First-principles data

In5CP2N2 in #12; v2-sregTM; reflectance (589 nm) 34.40 %; real refractive index (589 nm) 3.483; extinction coefficient k at 589 nm 1.068; real refractive index (193 nm) 1.378; extinction coefficient k at 193 nm 1.856
TiMnO4 in #14; OFR2; largest local spin magnetic moment μ_spin 2.589 μ_B
(100) MoRh2 surface in #62, d_slab = 9.4 Å; r²SCAN+D3(BJ); E_surf 3.30 J/m2
SrGeN2 in #14, neutral lithium at an interstitial site, supercell of 32 atoms; DFT-LDA (remark: doubtful: the moment doesn't fit the electron count, so bands are partly filled on this k-mesh); net spin magnetic moment per cell 0.888 μ_B; largest local spin magnetic moment μ_spin 0.175 μ_B
(110) double perovskite Ba2CdTeO6 surface, d_slab = 8.8 Å; r²SCAN; ionisation energy 5.89 eV
Ba2CuO3 in #71, lanthanum atom occupying a barium lattice site, 1-in-10 replacement; PET-OMAD-S (machine-learned potential); substitutional energy -0.26 eV
WMnFe4 in #216, bismuth atom occupying a tungsten lattice site, 1-in-4 replacement; TPSS; average DOS within approximately ±0.4 eV of the Fermi level 0.875 states/eV per atom; near-E_F spin polarization -17.05 %; net spin magnetic moment per cell 44.17 μ_B; largest local spin magnetic moment μ_spin 3.335 μ_B
YCuP in #194, neutral copper antisite on the phosphorus site, supercell of 24 atoms; mBEEF; average DOS within approximately ±0.4 eV of the Fermi level 0.532 states/eV per atom